First-principles data

1. amorphous In-Ga-Zn-O (In:Ga:Zn = 3:2:1), In atom (bonded to 5 O at 2.09 to 2.35 Å), defect-free, quenched sample 2: r2SCAN with semicore states (remark: such values missed their lab check, which had only other elements; a learned potential made the glass) quadrupole coupling C_Q of ¹¹⁵In 100 MHz
2. aqueous equilibrium [TiO(H2O)5]²⁺ + Cl⁻ + H⁺ ⇌ [TiCl(OH)(H2O)4]²⁺ + H2O: LC-ωPBE-D3(BJ)/SMD//B3LYP-D4 with no outer waters and a literature proton hydration energy (remark: not checked against measurements, and ωB97M-V/SMD's mean absolute error on binding constants is 8.1 log units) log10 of the equilibrium constant at 25 °C -1.3
3. Nd in place of Hf at the 180° domain wall on (010) in polar orthorhombic (Pca21) Hf0.5Zr0.5O2, with the tetragonal pattern reversed and the polar layers in register, which is locally Pbca, cations ordered in planes that alternate along c, charge -1, defect at (0, 0, 0) of the non-polar parent's cell, one defect per 53 Å² of wall, wall moving with oxygen crossing the cation plane: LDA on r2SCAN+rVV10 geometries (remark: not checked against measurements; uncorrected for its images' field, which can attract the wall) barrier for the wall to step through the defect (easier direction) 0.751 eV, barrier for the wall to step through the defect (harder direction) 0.828 eV, highest overall climb for the wall to pass the defect (easier direction) 0.867 eV, highest overall climb for the wall to pass the defect (harder direction) 0.924 eV
4. gas-phase oxidative addition of NH$_3$ to Rh(CH$_2$CHCH$_2$)(CO)$_2$ to form RhH(CH$_2$CHCH$_2$)(NH$_2$)(CO)$_2$: ωB97M-V//ωB97X-D3(BJ) (remark: this method missed its lab check on activation energies) activation enthalpy at 298 K (from separated reactants, singlet path) 171.2 kJ/mol
5. rock-salt titanium monocarbide, N$_{C}$–V$_{C}$, in the lowest form on its migration path: RPBE (remark: a rival form or path lies close; not checked against measurements) relaxation volume -0.4 Å³
6. Sc_Al at the Al$_3$Sc(111)/α-quartz SiO$_2$(0001) coincidence interface with O-terminated SiO$_2$, substituting for Al 0.3 Å from the interface plane, one antisite atom per 0.87 nm², matched at 3:4 surface cells, rotated by 30°, SiO2 strained by 1.7% and 1.7%: r²SCAN (remark: not checked against measurements; an idealized interface, with no sites tried inside the SiO2; the partner has distorted; a lower structure may exist) segregation energy from a substitutional site in bulk Al3Sc (negative if bound) -2.00 eV
7. a-GaZnO (Ga:Zn = 1:5), O atom (bonded to 4 Zn at 1.93 to 2.02 Å) (the higher in coupling of 2 such), defect-free, quenched sample 2: LAK on r2SCAN geometries (remark: such values missed their lab check; a learned potential made the glass) quadrupole coupling C_Q of ¹⁷O 1.68 MHz
8. gaseous MoHCl4, name: tetrachlorohydridomolybdenum: ωB97X-D3(BJ) lowest Hirshfeld spin population on one Cl atom 0.06, highest Hirshfeld spin population on one Cl atom 0.07
9. α-cristobalite SiO$_2$(101) surface with 4.9 single silanol groups per nm², ordered monolayer of the silanetriol C12H28O3Si (O-H* + R-Si(OH)3 → O-Si(OH)2R* + H2O, R = dodecyl), 4.9 molecules per nm², 2 per cell: optB88-vdW on rev-vdW-DF2 geometries (remark: not checked against measurements; the silanes aren't cross-linked) reaction energy per molecule (from the uncoated surface and the gas, negative if favourable) -2.11 eV
10. amorphous In-Ga-Zn-O (In:Ga:Zn = 2:1:1), O atom (bonded to 2 In, 1 Ga and 1 Zn at 1.88 to 2.31 Å), defect-free, quenched sample 6: r2SCAN with semicore states (remark: such values missed their lab check; a learned potential made the glass) quadrupole coupling C_Q of ¹⁷O 2.61 MHz
11. amorphous Si$_3$N$_4$ surface with 4.3 NH$_2$ nm⁻² and 4.3 NH nm⁻², reaction N-H* + Hf(NEtMe)4 → N-Hf(NEtMe)3* + HNEtMe (Hf(NEtMe)4 = tetrakis(ethylmethylamido)hafnium) at a full inhibitor layer of acetic acid (bound by AcOH + NH2* → C2H3O2* + NH3; 4.3 per nm²), 1.16 nm² cell, gas at 10 Pa: transition-state theory on r2SCAN+rVV10 (remark: not checked against measurements; crowded by its periodic images; its edge-sharing tetrahedra may be unusually reactive; one patch of a glass that a learned potential made; the slab has a lower form; with estimated vibrations) Arrhenius activation energy of the reaction from the adsorbed state (250 °C) 1.93 eV, log10 of the prefactor of the reaction from the adsorbed state in s⁻¹ (250 °C) 9.9, log10 of the rate constant of the reaction from the adsorbed state in s⁻¹ (250 °C) -8.8
12. bcc elemental iron, Al$_{Fe}$: RPBE (remark: this method missed its lab check) change in formation energy at a hydrostatic volume change of -1.5% 63 meV, change in formation energy at a hydrostatic volume change of +1.5% -69 meV, change in formation energy at -2% biaxial strain in the (110) plane 97 meV, change in formation energy at +2% biaxial strain in the (110) plane -95 meV, change in formation energy at -1% strain under uniaxial stress along [100] 11 meV, change in formation energy at +1% strain under uniaxial stress along [100] -15 meV
13. gas-phase dissociative ionization e⁻ + TiF4(NHMe2) → TiF3(NHMe2) + F⁺ + 2 e⁻: ωB97M-V//ωB97X-D3(BJ) (remark: not checked against measurements) thermochemical threshold energy at 0 K 22.72 eV
14. gas-phase reaction Ir(Me-amd)(chd) + H2 → IrH(chd) + HMe-amd, Me-amd: N,N'-dimethylacetamidinato, chd: 1,3-cyclohexadiene: transition-state theory on ωB97M-V//PBE0-D3(BJ) (remark: not checked against measurements; the saddle lies below the separated products; oxidative addition wasn't searched) log10 of the rate per molecule in s⁻¹ under 100 Pa of the co-reactant (200 °C) -4.8, log10 of the rate per molecule in s⁻¹ under 100 Pa of the co-reactant (300 °C) -2.1, log10 of the rate per molecule in s⁻¹ under 100 Pa of the co-reactant (400 °C) -0.9
15. monoclinic zirconium oxide (No. 14), H$_{O}$, threefold O site, charge +1, no free-carrier scattering, 1e20 defects/cm³, axes a < b < c: HSE06 (partly with r2SCAN force constants) + T-matrix and Boltzmann transport (remark: the same calculation in r2SCAN missed its lab check on dopants that give free carriers; the defect's scattering is probably a little low; the host's anharmonic force constants fit less well than usual) lattice thermal conductivity at 300 K (along a) 10.3 W/(m K), lattice thermal conductivity at 300 K (along b) 12.3 W/(m K), lattice thermal conductivity at 300 K (perpendicular to a and b) 9.11 W/(m K)
16. barium-doped HfO$_2$ in the polar Pca2_1 phase, Ba on 3.12% of cation sites with compensating V_O on 1.56% of O sites, (001) film at 0% biaxial strain, one quasi-random Hf31BaO63 cell, uniform polarization reversal with oxygen crossing the cation planes, through Pbcm: r²SCAN (remark: not checked against measurements) switching barrier 172.1 meV per formula unit, energy of the reversed state relative to the start, with the dopants left in place -0.1 meV per formula unit, spontaneous polarization (half the charge switched along c) 66.3 μC/cm²